DFT results

r2SCAN ΔSCF on r2SCAN+rVV10 geometries predicts that an N atom (bonded to 2 C and In; accepting an H bond from O; one of 3 alike) of intact adsorbed In(NMe2)3 on hydroxylated α-Al2O3(0001) termination with 15.3 μ-OH/nm² (adsorbate coverage of 0.73 per nm²) (remark: not checked against measurements) has a core-level N 1s binding-energy shift (relative to N bonded to 2 C and In in gaseous In(NMe2)3) of -0.93 eV, an initial-state part of the N 1s shift (relative to N bonded to 2 C and In in gaseous In(NMe2)3) of -0.26 eV and a final-state (screening) part of the N 1s shift (relative to N bonded to 2 C and In in gaseous In(NMe2)3) of -0.67 eV. PBEsol ΔSCF on r2SCAN+rVV10 geometries predicts that an N atom (in C10H31N5Ta; bonded to 2 C and Ta; one of 4 alike) of reacted Ta(NMe2)5 (turned into C10H31N5Ta (with H from the slab, on O)) on surface-hydroxylated anatase TiO2(001) (4.7 OH_t/nm²) (adsorbate coverage of 0.78 per nm²) (remark: not checked against measurements; the real surface's full reconstruction is left out; other products may be lower) has a ΔBE(N 1s) referenced to N with 2 C neighbors and one Ta neighbor in gaseous Ta(NMe2)5, 5-atom average of -0.01 eV. PBEsol ΔSCF on r2SCAN+rVV10 geometries predicts that an N atom (bonded to 2 C and Zr, and to Ru of the surface) of intact adsorbed ZrCp(NMe2)3 on O(2×2)/Ru(0001) surface with hcp-site O at 1/4 ML coverage (adsorbate coverage of 0.99 per nm²) (remark: not checked against measurements) has a core-level N 1s binding-energy shift (relative to N bonded to 2 C and Zr in gaseous ZrCp(NMe2)3, a mean over 3 such atoms, after adding the adsorbate-free surface's work function) of 0.48 eV. r2SCAN ΔSCF gives a defect pair of a silicon substitutional on aluminum and a gallium substitutional on aluminum in wurtzite AlN (P63mc) (charge +1, atom: N with 1 Si at 1.77 Å, 2 Al at 1.93 to 1.94 Å and 1 Ga at 2.00 Å, 1.8 Å from the defect) (remark: such values missed their lab check) a binding-energy shift of the N 1s photoemission peak from its position in the defect-free material of 1.22 eV, an initial-state contribution to the N 1s core-level shift relative to the perfect crystal of 1.38 eV and a final-state relaxation contribution to the N 1s BE shift from the perfect-lattice value of -0.16 eV. r2SCAN ΔSCF on r2SCAN+rVV10 geometries gives an N atom (in C6H17N3Zr; bonded to 2 C and Zr; N-C 1.44 to 1.45 Å, N-Zr 2.04 Å; one of 2 alike) of the adsorbed product of the step O-Zr(NMe2)3* + H → O-Zr(NMe2)2(NMeCH2)* + H2 (earlier: Zr(NMe2)4 binds at O-H and loses NMe2 as HNMe2) on silanol-terminated SiO2 (α-cristobalite, (101) face) with 4.9 single ≡Si–OH sites per nm² (adsorbate coverage of 0.61 per nm²) (remark: not checked against measurements; the product may have lower forms) a N 1s core-level shift relative to N bonded to 2 C and Zr in gas-phase Zr(NMe2)4 of 0.25 eV, a nitrogen 1s binding-energy shift due to initial-state effects, relative to N bonded to 2 C and Zr in an isolated TDMAZr molecule of 0.80 eV and a final-state (screening) part of the N 1s shift relative to N bonded to 2 C and Zr in gaseous Zr(NMe2)4 of -0.55 eV. PBEsol ΔSCF on r2SCAN+rVV10 geometries gives an N atom (bonded to H and 2 C, and to Ir of the surface) of intact adsorbed HNEt2 on adsorbate-free Ir (111) facet (adsorbate coverage of 0.98 per nm²) (remark: not checked against measurements) a core-level N 1s binding-energy shift (relative to N bonded to H and 2 C in gaseous HNEt2, after adding the adsorbate-free surface's work function) of 0.81 eV. r2SCAN ΔSCF gives N on O's site next to Si on La's site in hexagonal La2O3 (P-3m1) (charge 0, on the O site with 4 La at 2.37 to 2.45 Å, atom: N with 1 Si at 1.71 Å and 3 La at 2.50 to 2.62 Å, part of the defect) (remark: such values missed their lab check) a N 1s XPS chemical shift vs. N on the O site (q = -1) of 0.72 eV, an initial-state N 1s binding-energy shift with respect to the N_O defect with charge -1 of 0.36 eV and a final-state component of the N 1s CLS (vs. N_O with q = -1) of 0.36 eV. r2SCAN ΔSCF on r2SCAN+rVV10 geometries predicts that an N atom (bonded to 3 Si, and to Co of the surface) of intact adsorbed trisilylamine on adsorbate-free Co (0001) facet (adsorbate coverage of 1.19 per nm²) (remark: not checked against measurements; at best metastable, as a reacted form is lower) has a XPS chemical shift of N 1s vs. N bonded to 3 Si in SiH3(NSi2H6)(g) (adsorbate-free surface work function added) of -1.55 eV, a nitrogen 1s chemical shift (initial-state part, relative to nitrogen bonded to 3 Si in SiH3(NSi2H6) vapour, after adding the work function of the surface without adsorbates) of 1.34 eV and a final-state (FS) term of the N 1s CLS (ref. N bound to 3 Si in SiH3(NSi2H6) gas, adsorbate-free surface WF added) of -2.89 eV. r2SCAN ΔSCF on r2SCAN+rVV10 geometries predicts that an N atom (in C6H18HfN3; bonded to 2 C and Hf, and to Ti of the surface; one of 2 alike) of reacted HfCp(NMe2)3 (split into C6H18HfN3 (on Si and Ti) and C5H5 (on Ti)) on bare C54-TiSi2(001) (coverage 0.64 per nm²) (remark: not checked against measurements; the thin slab distorts; the surface is metastable, as it has a lower form; other products may be lower) has a core-level N 1s binding-energy shift (relative to N bonded to 2 C and Hf in gaseous HfCp(NMe2)3, a mean over 3 such atoms, after adding the adsorbate-free surface's work function) of -0.73 eV, an initial-state part of the N 1s shift (relative to N bonded to 2 C and Hf in gaseous HfCp(NMe2)3, a mean over 3 such atoms, after adding the adsorbate-free surface's work function) of 1.28 eV and a final-state (screening) part of the N 1s shift (relative to N bonded to 2 C and Hf in gaseous HfCp(NMe2)3, a mean over 3 such atoms, after adding the adsorbate-free surface's work function) of -2.01 eV. PBEsol ΔSCF on r2SCAN+rVV10 geometries predicts that an N atom (in C8H20N2OTa; bonded to 2 C and Ta) of the adsorbed product of the step O-Ta(NtBu)(NEt2)2* + H2O → O-Ta(NtBu)(NEt2)(OH)* + HNEt2 (earlier: Ta(NtBu)(NEt2)3 binds at O-H and loses NEt2 as HNEt2) on hydroxylated m-HfO2(-111) with terminal and bridging OH coverages of 2.3 and 2.3 nm⁻² (adsorbate coverage of 0.76 per nm²) (remark: not checked against measurements; the product may have lower forms) has a core-level N 1s binding-energy shift relative to N bonded to 2 C and Ta in gaseous Ta(NtBu)(NEt2)3 of 0.35 eV. r2SCAN ΔSCF on r2SCAN+rVV10 geometries predicts that an N atom (bonded to 2 H and N, and to Ta of the surface; one of 2 alike) of intact adsorbed N2H4 on structurally distorted (100)-oriented cubic TaN with a bare surface (adsorbate coverage of 0.65 per nm²) (remark: not checked against measurements; the thin slab distorts; the surface is metastable, as it has a lower form; the slab is probably too thin, so it may be 0.4 eV off) has a vacuum-referenced N 1s binding-energy shift (work function of the adsorbate-free surface added) vs. gas-phase N2H4 (N bonded to 2 H and N) of -0.81 eV, a N 1s BE shift due to initial-state effects (reference: N attached to 2 H and one other N in an isolated N2H4 molecule, after addition of the work function of the surface without adsorbate) of 3.02 eV and a screening contribution to the N 1s binding energy shift with respect to N bound to 2 H and N in gaseous N2H4 (adsorbate-free surface work function added) of -3.83 eV. PBEsol ΔSCF on HSE06 geometries gives an N atom (bonded to 2 Al at 1.84 to 1.94 Å and 2 Ga at 1.90 to 1.91 Å; 4.6 Å from the defect's centre; 1.3 Å into the Al0.25Ga0.75N from the interface at the N face (000-1) of Al0.25Ga0.75N) at an N vacancy (charge +3; 5.8 Å into the Al0.25Ga0.75N from the interface at the N face (000-1) of Al0.25Ga0.75N) in a stack of Si3N4 on polar-face Al0.25Ga0.75N (remark: atoms' shifts narrowly missed their lab check; one small model of the interface) a change in the same atom's N 1s binding energy on introducing the defect of 1.76 eV, a ΔE_B^initial(N 1s) vs. the same atom without the defect of 1.62 eV and a screening part of the defect-induced N 1s core-level shift (same atom, with vs. without the defect) of 0.14 eV. PBEsol ΔSCF on r2SCAN geometries predicts that a defect pair of a silicon substitutional on boron and a sulfur substitutional on nitrogen in c-BN (charge 0, atom: N with 2 B at 1.42 Å and 1 Si at 1.64 Å, 1.6 Å from the defect) (remark: such values missed their lab check) has a binding-energy shift of the N 1s photoemission peak from its position in the defect-free material of -2.65 eV. PBEsol ΔSCF on r2SCAN+rVV10 geometries gives an N atom (in C10H30N5Ta; bonded to 2 C and Ta; one of 3 alike) of reacted Ta(NMe2)5 (split into C8H24N4Ta (on Ga and O) and C2H6N (on Ga)) on bare amorphous InGaZnO4 (coverage 0.86 per nm²) (remark: not checked against measurements; one small patch, and a learned potential made the glass; other products may be lower) a ΔBE(N 1s) referenced to N with 2 C neighbors and one Ta neighbor in gaseous Ta(NMe2)5, 5-atom average of 0.87 eV. HSE06 ΔSCF gives an N atom (bonded to 3 Si at 1.72 to 1.74 Å; 2.5 Å from the defect's centre; 3.2 Å into the amorphous Si3N4 from the interface) at an N dangling bond (backed by two Si) with Se in place of the N (charge 0; 5.6 Å into the amorphous Si3N4 from the interface) in a stack of SiO2-on-Si3N4 structure (remark: atoms' shifts narrowly missed their lab check; one small model of the interface) a change in the same atom's N 1s binding energy on introducing the defect of -0.50 eV. RPBE ΔSCF on r2SCAN+rVV10 geometries gives an N atom (bonded to 5 Ta of the surface) of reacted NO (split into N (on Ta) and O (on Ta)) on adsorbate-free Ta (110) facet (adsorbate coverage of 0.81 per nm²) (remark: not checked against measurements; other products may be lower) a XPS chemical shift of N 1s vs. N bonded to 3 H in NH3(g) (adsorbate-free surface work function added) of -3.66 eV. r2SCAN ΔSCF on r2SCAN+rVV10 geometries gives an N atom (bonded to 3 H, and to Pt of the surface) of intact adsorbed NH3 on adsorbate-free Pt (111) facet (adsorbate coverage of 0.94 per nm²) (remark: not checked against measurements) a XPS chemical shift of N 1s vs. N bonded to 3 H in NH3(g) (adsorbate-free surface work function added) of 0.36 eV, a nitrogen 1s chemical shift (initial-state part, relative to nitrogen bonded to 3 H in NH3 vapour, after adding the work function of the surface without adsorbates) of 4.06 eV and a final-state (FS) term of the N 1s CLS (ref. N bound to 3 H in NH3 gas, adsorbate-free surface WF added) of -3.70 eV. r2SCAN ΔSCF on r2SCAN+rVV10 geometries gives an N atom (in C9H17N2O3Zr; bonded to 2 C and Zr, and to Zr of the surface; one of 2 alike) of the adsorbed product of the step O-Zr(C5H5)(NMe2)2* + O3 → O-Zr(C5H5)(NMe2)(NMeCH2-OOOH)* (earlier: ZrCp(NMe2)3 binds at O-H and loses NMe2 as HNMe2) on hydroxylated m-ZrO2(-111) slab with 4.5 bridge-bonded OH per nm² of surface (adsorbate coverage of 0.75 per nm²) (remark: not checked against measurements; the product may have lower forms) a ΔE_B N 1s relative to ZrCp(NMe2)3 in the gas phase, N with 2 C and Zr neighbours, averaged over 3 atoms of -0.08 eV, an initial-state part of the N 1s shift (relative to N bonded to 2 C and Zr in gaseous ZrCp(NMe2)3, a mean over 3 such atoms) of 0.96 eV and a final-state (screening) part of the N 1s shift (relative to N bonded to 2 C and Zr in gaseous ZrCp(NMe2)3, a mean over 3 such atoms) of -1.04 eV. r2SCAN ΔSCF gives a defect pair of a germanium substitutional on gallium and an aluminum substitutional on gallium in wurtzite GaN (charge +1, atom: N with 1 Ge at 1.89 Å, 1 Al at 1.94 Å and 2 Ga at 2.00 Å, 1.9 Å from the defect) (remark: such values missed their lab check) a binding-energy shift of the N 1s photoemission peak from its position in the defect-free material of 0.89 eV, an initial-state contribution to the N 1s core-level shift relative to the perfect crystal of 0.81 eV and a final-state relaxation contribution to the N 1s BE shift from the perfect-lattice value of 0.08 eV. HSE06 ΔSCF gives an N atom (bonded to 3 Si at 1.76 to 1.78 Å; 2.4 Å from the defect's centre; 0.2 Å into the Si from the interface) at an O vacancy (charge 0; 0.5 Å into the amorphous Si2N2O from the interface) in a stack of Si2N2O film on the Si(001) substrate (remark: atoms' shifts narrowly missed their lab check; one small model of the interface) a change in the same atom's N 1s binding energy on introducing the defect of 0.17 eV. r2SCAN ΔSCF on r2SCAN+rVV10 geometries gives an N atom (in C8H24N4Ta; bonded to 2 C and Ta) of the adsorbed product of the step Ta(NMe2)5 → Ta(NMe2)4* + NMe2* on adsorbate-free W (110) facet (adsorbate coverage of 0.88 per nm²) (remark: not checked against measurements; the product may have lower forms; the hole is probably overscreened in this small cell; a charge-transfer final state, so the main line may lie higher) a core-level N 1s binding-energy shift (relative to N bonded to 2 C and Ta in gaseous Ta(NMe2)5, a mean over 5 such atoms, after adding the adsorbate-free surface's work function) of 0.63 eV and a final-state (screening) part of the N 1s shift (relative to N bonded to 2 C and Ta in gaseous Ta(NMe2)5, a mean over 5 such atoms, after adding the adsorbate-free surface's work function) of -1.61 eV.